DFT results

Within one-shot HSE06 on r2SCAN+rVV10 orbitals and geometries, a polar o-phase (Pca21) ZrO₂ (010) film with 6 layers of metal ions and vacuum on both sides (polar axis c, 2×1 cell, bare, doped with 1 Ti for Zr per 54 Å² cell, dopants in the outermost cation layer) (remark: not checked against measurements) is found to have a dissolution energy of rutile TiO₂ with displaced host cations forming monoclinic ZrO₂ of -0.500 eV per Ti.